DFT results

| crystal | symmetry | system | functional | result |
|---|---|---|---|---|
| Sc2ZrN3 | P-3m1, trigonal | Ti-on-Zr substitution, substituted fraction x = 1/4 | DFT (PBEsol) | density of electronic states g(E) within roughly 0.4 eV on either side of the Fermi level 0.193 states/eV per atom |
| GeSi8C3 | Pmm2 | - | r2SCAN-L | density of electronic states g(E) within roughly 0.4 eV on either side of the Fermi level 0.085 states/eV per atom |
| MoNiAl10 | R-3, rhombohedral | - | r2SCAN meta-GGA | density of electronic states g(E) within roughly 0.4 eV on either side of the Fermi level 0.474 states/eV per atom |
| Co5Ag3 | P1, triclinic | - | r2SCAN meta-GGA | density of electronic states g(E) within roughly 0.4 eV on either side of the Fermi level 0.724 states/eV per atom; spin polarisation in the vicinity of the Fermi level -64.90 %; largest local spin magnetic moment μ_spin 1.954 μ_B |
| TaIrSi | Pnma, orthorhombic | Sb-on-Si substitution, substituted fraction x = 1/8 | HISS | density of electronic states g(E) within roughly 0.4 eV on either side of the Fermi level 0.188 states/eV per atom |
| HfRu2In | P4/mmm, tetragonal | neutral In antisite on the Hf site, 32-atom supercell | r2SCAN+D3(BJ)-ATM | density of electronic states g(E) within roughly 0.4 eV on either side of the Fermi level 0.639 states/eV per atom |
| Fe3Co2Ni3 | P3m1, trigonal | - | SOGGA | density of electronic states g(E) within roughly 0.4 eV on either side of the Fermi level 1.260 states/eV per atom; spin polarisation in the vicinity of the Fermi level -28.62 %; largest local spin magnetic moment μ_spin 2.354 μ_B |
| Pt2Ni2Cu2Al9 | P-3m1, trigonal | - | r2SCAN+rVV10 | density of electronic states g(E) within roughly 0.4 eV on either side of the Fermi level 0.196 states/eV per atom |
| NbMo3S4Se4 | P-6m2, hexagonal | As-on-Se substitution (next to 3 Nb), substituted fraction x = 1/16 | r2SCAN+rVV10 | density of electronic states g(E) within roughly 0.4 eV on either side of the Fermi level 0.221 states/eV per atom |
| SrZn5 | P6/mmm, hexagonal | Pd-on-Zn substitution (6-fold site), substituted fraction x = 1/30 | HSE06 hybrid DFT | density of electronic states g(E) within roughly 0.4 eV on either side of the Fermi level 0.346 states/eV per atom |
| ZrNbTe4 | P-3m1, trigonal | - | BEEF-vdW | density of electronic states g(E) within roughly 0.4 eV on either side of the Fermi level 0.525 states/eV per atom |
| Ba4LaO5 | I4, tetragonal | N-on-O substitution (next to 5 Ba and 1 La), substituted fraction x = 1/15 | r2SCAN meta-GGA | density of electronic states g(E) within roughly 0.4 eV on either side of the Fermi level 0.182 states/eV per atom |
| ScHf5N5 | P-1, triclinic | O-on-N substitution (site 2 of 3), substituted fraction x = 1/15 | HSE06 hybrid DFT | density of electronic states g(E) within roughly 0.4 eV on either side of the Fermi level 0.264 states/eV per atom |
| ordered Ta0.5Nb0.5N | P3m1, trigonal | - | DFT (PBEsol) | density of electronic states g(E) within roughly 0.4 eV on either side of the Fermi level 0.202 states/eV per atom |
| WFeIr6 | P4/mmm, tetragonal | Au-on-Ir substitution (site 2 of 2), substituted fraction x = 1/24 | DFT (PBEsol) | density of electronic states g(E) within roughly 0.4 eV on either side of the Fermi level 0.692 states/eV per atom; M_tot per cell 0.000 μ_B; largest local spin magnetic moment μ_spin 2.996 μ_B |
| CaNi4Ga6 | P-6m2, hexagonal | - | r2SCAN+rVV10 | density of electronic states g(E) within roughly 0.4 eV on either side of the Fermi level 0.376 states/eV per atom |
| RuSb | Pnma, orthorhombic | (010) surface plane, film thickness 9.5 Å | HSE06 hybrid DFT | density of electronic states g(E) within roughly 0.4 eV on either side of the Fermi level 0.581 states/eV per atom |
| Hf3Zn3N | Fd-3m, cubic | - | OFR2 | density of electronic states g(E) within roughly 0.4 eV on either side of the Fermi level 0.581 states/eV per atom |
| ditantalum silicide | I4/mcm, tetragonal | In-on-Si substitution, substituted fraction x = 1/8 | DFT-LDA | density of electronic states g(E) within roughly 0.4 eV on either side of the Fermi level 0.617 states/eV per atom |
| LaCoIn5 | P4/mmm, tetragonal | neutral In antisite on the Co site, 28-atom supercell | HSE06 hybrid DFT | density of electronic states g(E) within roughly 0.4 eV on either side of the Fermi level 0.377 states/eV per atom |
| SnSi3CGe3 | Pmm2, orthorhombic | B-on-C substitution, substituted fraction x = 1/4 | DFT-LDA | density of electronic states g(E) within roughly 0.4 eV on either side of the Fermi level 0.118 states/eV per atom |
| Mg2Mo4Ni5Rh | I4/mmm, tetragonal | - | r2SCAN meta-GGA | density of electronic states g(E) within roughly 0.4 eV on either side of the Fermi level 0.730 states/eV per atom; formation energy referenced to the P4/mmm phases of MgMo2Rh3 and MgMo2Ni3 9.363 meV per atom |
| Y2Ru3CoSi4 | P-4m2, tetragonal | neutral Y self-interstitial, 30-atom supercell | HSE06 hybrid DFT | density of electronic states g(E) within roughly 0.4 eV on either side of the Fermi level 0.285 states/eV per atom |
| Ga4NAs3 | Amm2, orthorhombic | neutral N monovacancy, 32-atom supercell | DFT (PBEsol) | density of electronic states g(E) within roughly 0.4 eV on either side of the Fermi level 0.211 states/eV per atom |